Computed values

r2SCAN+rVV10 predicts that the band of the rock of CH3 bonded to N (mixed with the bend of NH bonded to C and Hf; the lower in wavenumber of 2 such; one mode per cell) at the reacting site after the step O-HfCl3* + MeNH2 → O-HfCl2(NHMe)* + HCl (earlier: HfCl4 binds at O-H and loses Cl as HCl) on α-cristobalite SiO₂(101) slab bearing 4.9 single silanols (≡Si-OH) per square nanometer of surface (1.6 nm² cell) (remark: not checked against measurements; the product may have lower forms) has an IR intensity per cell from the dynamic dipole normal to the surface of 39 km/mol.